ScRu6P4 [P-6m2] | LAK | E_f: -0.77 eV atom⁻¹